Simulation summary

the aqueous cleavage of the B-O bond of B(OH)F-OSi(OH)3 (a cluster model of borosilicate glass) by F⁻ with NH4⁺ (3 additional explicit water molecules, 1 M preassociated etchant, associative pathway) was studied in LC-ωPBE-D3(BJ)/SMD//B3LYP-D4 (remark: this method missed its lab check; the change with temperature is unreliable; rough, as its top isn't a saddle), where its log₁₀(k$_{TST}$/s⁻¹) per bond (80 °C, [preassociated etchant] = 1 M) equals 0.6.
Within LC-ωPBE-D3(BJ)/SMD//B3LYP-D4, HCl-mediated Sc–N bond scission in the ScN model cluster ScF$_{2}$(H$_{2}$O)-NHSc(OH)$_{2}$(H$_{2}$O) in water (explicit solvation by 3 extra waters, 1 molar etchant in preassociated form, bond from metal to entering group formed first) (remark: this method missed its lab check; the change with temperature is unreliable; the metal has fewer neighbors than in many solids, so may react far more easily than its film; the metal may hold too few waters; ωB97M-V's barriers on metals are below measured ones; forms with a further bridge, which can be much lower, were left out) is found to have a log₁₀(k$_{TST}$/s⁻¹) per bond (80 °C, [preassociated etchant] = 1 M) of 4.4.
Within LC-ωPBE-D3(BJ)/SMD//B3LYP-D4, the aqueous cleavage of the Si-O bond of Si(NH2)(OH)2-OSiH3 (a cluster model of silicon oxynitride) by H2PO4⁻ (3 further explicit waters, etchant at 1 mol/L, associative path) (remark: this method missed its lab check; the change with temperature is unreliable; probably overstates the barrier, as another protonated group would leave first) is found to have a log10 k (Eyring, per bond, k in s⁻¹, 80 °C, 1 M etchant) of 1.8 and a log10 k (Eyring, per bond, k in s⁻¹, 160 °C, 1 M etchant) of 3.7.
water-induced Si–O bond rupture in a low-κ organosilicate modeled as a Si(CH$_{3}$)(OH)$_{2}$-OSiH$_{3}$ cluster in aqueous solution (extra explicit H2O: 4, medium: pure water, mechanism: associative) was studied in PBE0-D3(BJ)/SMD//B3LYP-D4 (remark: this method missed its lab check; the change with temperature is unreliable), where its log10 k (Eyring, per bond, k in s⁻¹, 80 °C, pure water) equals -3.5 and its log10 k (Eyring, per bond, k in s⁻¹, 160 °C, pure water) equals -2.4.
the aqueous cleavage of the Ge-Ge bond of GeH2-Ge on an edge of a ten-atom cage cut from germanium and capped with H, as on a (100) face (a cluster model of germanium) by water (neat H₂O, direct path not via an adduct, 3 added explicit H₂O) was studied in LC-ωPBE-D3(BJ)/SMD//B3LYP-D4 (remark: this method missed its lab check; the change with temperature is unreliable; rough, as its top isn't a saddle; ωB97M-V's barriers for Ge and SiGe are far above those from measured etch rates), where its log10 k (Eyring, per bond, k in s⁻¹, 80 °C, pure water) equals -16.3 and its log10 k (Eyring, per bond, k in s⁻¹, 160 °C, pure water) equals -12.4.
Within LC-ωPBE-D3(BJ)/SMD//B3LYP-D4, Ti–N bond cleavage in TiF$_{3}$-NHTi(OH)$_{3}$ (a cluster model of an oxidized titanium nitride surface) by OH⁻ in aqueous solution (with 3 extra water molecules treated explicitly, 1 mol L⁻¹ etchant, via hydrolysis) (remark: this method missed its lab check; the change with temperature is unreliable; rough, as its top isn't a saddle; the metal has fewer neighbors than in many solids, so may react far more easily than its film; the metal may hold too few waters; ωB97M-V's barriers on metals are below measured ones; forms with a further bridge, which can be much lower, were left out) is found to have a log10 k (Eyring, per bond, k in s⁻¹, 80 °C, 1 M etchant) of 9.0.
Within r2SCAN-D4/SMD//B3LYP-D4, the aqueous cleavage of the Si-H bond of SiF3-H by F⁻ with NH4⁺ (3 additional explicit water molecules, 1 M preassociated etchant, associative pathway) (remark: this method missed its lab check; the change with temperature is unreliable) is found to have a log₁₀(k$_{TST}$/s⁻¹) per bond (80 °C, [preassociated etchant] = 1 M) of 6.0.
Within LC-ωPBE-D3(BJ)/SMD//B3LYP-D4, Y–O bond rupture upon HF$_{2}$⁻ attack on the Y-silicate model compound Y(OH)$_{2}$(H$_{2}$O)-OSi(OH)$_{3}$ in aqueous media (plus 3 explicit H2O, etchant conc. 1 M, route beginning with attachment of the incoming group to the metal) (remark: this method missed its lab check; the change with temperature is unreliable; the metal has fewer neighbors than in many solids, so may react far more easily than its film; the metal may hold too few waters; ωB97M-V's barriers on metals are below measured ones; forms with a further bridge, which can be much lower, were left out) is found to have a log10 k (Eyring, per bond, k in s⁻¹, 80 °C, 1 M etchant) of 8.0.
Within r2SCAN-D4/SMD//B3LYP-D4, the H$_{2}$O$_{2}$-induced oxidation in water of the Ge–Si linkage in a GeH$_{2}$(SiH$_{3}$)–SiH$_{3}$ cluster representing SiGe (with 1 more explicit water and 1 M etchant, oxidation over multiple steps) (remark: this method missed its lab check; the change with temperature is unreliable; ωB97M-V's barriers for Ge and SiGe are far above those from measured etch rates) is found to have a log10 k (Eyring, per bond, k in s⁻¹, 80 °C, 1 M etchant) of -8.4.
the aqueous reaction Si(NH$_{2}$)F$_{2}$-N(SiH$_{3}$)$_{2}$ + F⁻ (Si–N cleavage, SiN_x cluster model) (microsolvated by 3 extra waters, 1 mol/L etchant, associative route) was studied in LC-ωPBE-D3(BJ)/SMD//B3LYP-D4 (remark: this method missed its lab check; probably overstates the barrier, as another protonated group would leave first; ωB97M-V's Si-N barriers are far below those from measured etch rates), where its log10 k (Eyring, per bond, k in s⁻¹, 25 °C, 1 M etchant) equals 0.6.
the aqueous oxidation of the Si-Si bond of SiH(SiH3)2-SiH3 (a cluster model of silicon) by H2O2 with H3O⁺ (3 further explicit waters, etchant at 1 mol/L, its parts already together, one-step oxidation) was studied in r2SCAN-D4/SMD//B3LYP-D4 (remark: this method missed its lab check; the change with temperature is unreliable; another saddle is lower in this method), where its log₁₀(k$_{TST}$/s⁻¹) per bond (80 °C, [preassociated etchant] = 1 M) equals -4.4.
the aqueous PAA oxidation of the Si-C bond of SiF$_{3}$-CH$_{2}$SiH$_{3}$, cluster model of SiC or SiCO (1 M etchant, +3 explicit H2O, multi-step oxidation) was studied in LC-ωPBE-D3(BJ)/SMD//B3LYP-D4 (remark: this method missed its lab check; the change with temperature is unreliable), where its log10 k (Eyring, per bond, k in s⁻¹, 80 °C, 1 M etchant) equals -10.7.